DFT results

BaSi7P10 in P1, triclinic by r2SCAN -> net spin moment 0.00 μ_B/atom
MoMn3B4 in Imm2, orthorhombic by r2SCAN (remark: the magnetic order is undecided) -> net spin moment 0.00 μ_B/atom
Bi2HgF8 in R-3m, rhombohedral by r2SCAN -> net spin moment 0.00 μ_B/atom
La2O2Se in P-3m1, trigonal by PBE -> net spin moment 0.00 μ_B/atom
NaCa3ScS5 in Cm, monoclinic by r²SCAN+rVV10 -> net spin moment 0.00 μ_B/atom
BaLaSb3 in Fmmm, orthorhombic by PBE -> net spin moment 0.00 μ_B/atom
LaZnIn in P6_3/mmc, hexagonal by r2SCAN -> net spin moment 0.00 μ_B/atom
DyAl3Ge3 in R3, rhombohedral by r2SCAN (remark: 4f moments left out) -> net spin moment 0.00 μ_B/atom
RbMg4Sb3 in P4/mmm by r2SCAN -> net spin moment 0.00 μ_B/atom
SrCo(BO3)2 in R-3 by r²SCAN+U -> net spin moment 0.00 μ_B/atom
CsClO4 in P21/m by r2SCAN -> net spin moment 0.00 μ_B/atom
SnGeO2 in Pmma, orthorhombic by r²SCAN+rVV10 -> net spin moment 0.00 μ_B/atom
MnAlO3 in Pna21 by r2SCAN (remark: the magnetic order is undecided) -> net spin moment 0.80 μ_B/atom
CsLaCuTe3 in C2/m, monoclinic by r²SCAN+rVV10 -> net spin moment 0.00 μ_B/atom
LiMg2H5 in Cmcm, orthorhombic by r2SCAN -> net spin moment 0.00 μ_B/atom
BaNd2PtO5 in P4/mbm, tetragonal by PBE (remark: 4f moments left out) -> net spin moment 0.00 μ_B/atom
BeIF in P2_1/c, monoclinic by r²SCAN+rVV10 -> net spin moment 0.00 μ_B/atom
GaAlSb2 in P-4m2 by HSEsol -> net spin moment 0.00 μ_B/atom
HfZr2I6 in P21/m by r²SCAN+rVV10 -> net spin moment 0.00 μ_B/atom
K3Sm(PO4)2 in P21/m by r²SCAN0 (remark: 4f moments left out) -> net spin moment 0.00 μ_B/atom
CeReB4 in Pbam, orthorhombic by r2SCAN -> net spin moment 0.00 μ_B/atom
TaOsAs in F-43m, cubic by PBE -> net spin moment 0.00 μ_B/atom
BaBeSi2Te6 in P1, triclinic by r²SCAN+rVV10 -> net spin moment 0.00 μ_B/atom
BaRuSi in P4/nmm, tetragonal by r2SCAN -> net spin moment 0.03 μ_B/atom
CrRuBr6 in R3, rhombohedral by r²SCAN+U+rVV10 -> net spin moment 0.00 μ_B/atom
TlCu2IBr2 in Cmcm, orthorhombic by r2SCAN -> net spin moment 0.00 μ_B/atom
KV5S8 in Cm by r2SCAN -> net spin moment 0.14 μ_B/atom
Ac2MgSiO6 in Fm-3m, cubic by HSE06 -> net spin moment 0.00 μ_B/atom
Ca4Ta2O9 in P-3c1, trigonal by r2SCAN -> net spin moment 0.00 μ_B/atom
SrCuGeSi2 in I4mm, tetragonal by r2SCAN -> net spin moment 0.00 μ_B/atom
HfVCoAl in F-43m by PBE -> net spin moment 0.75 μ_B/atom
ErCuSn in P63mc by PBE (remark: 4f moments left out) -> net spin moment 0.00 μ_B/atom